rev-vdW-DF2 run on ZrTi2Se6 in C2/m, No. 12, 2D slab, number of layers: 1 finished: density of states N(E) averaged over approximately EF ± 0.2 eV = 0.263 states/eV per atom
MACE-MPA-0 (machine-learned potential) run on Ca2ZnO3 in Immm, No. 71 (remark: without LO-TO splitting) finished: highest Γ-point phonon frequency = 448 1/cm
r2SCAN meta-GGA run on Nb3AsS6 in P21/m finished: density of states N(E) averaged over approximately EF ± 0.4 eV = 0.433 states/eV per atom
optB88-vdW run on LiO8 in P-1, No. 2, K atom occupying a Li lattice site (K_{Li}), on 1 of 4 sublattice sites (remark: doubtful: the average over energy may be far from the value at the Fermi level itself, and can even change the other way) finished: density of states N(E) averaged over approximately EF ± 0.4 eV = 0.311 states/eV per atom